crystal & space group & system & method & remark & result \\
\hline
Ce2SO3 & Pn-3m & - & r²SCAN & doubtful: the cell and its end members may not have kept one structure & alloy formation enthalpy from the Fm$\bar{3}$m parent compounds CeO$_2$ and CeS$_2$ 439 meV atom⁻¹ \\
orthorhombic Li1 Rb2 S4 V1(0 1 0) & Fddd & 6.5 Å thick & GGA-PBEsol & - & surface energy per unit area 0.19 J m⁻² \\
orthorhombic Al2 Co2 Cu1 & Fmmm & - & GGA-PBEsol & - & unit cell dimension a 3.994 Å; lattice parameter b 3.997 Å; c 14.82 Å; mass per unit volume 6.606 g/cc; nearest-neighbor distance averaged over all atoms 2.462 Å; avg. distance from Cu to its 14 NNs 2.705 Å \\
Al7P5Sb2 & Cm & Pb substituting for Al (site 1 of 7), 1 in 21 & r²SCAN & - & unit cell dimension a 6.994 Å; lattice parameter b 4.039 Å; c 23.20 Å; average bond length at the dopant site (4 nearest neighbors) 2.723 Å; volume change per atom 2.021 % \\